First-principles data

compound; functional; nearest surface Ru distance from adsorbate C [Å]; longest intra-adsorbate C-C bond length [Å]
CH2C(C)C(C)CHCHC(ads) on Ru(0001); rev-vdW-DF2; 1.99; 1.49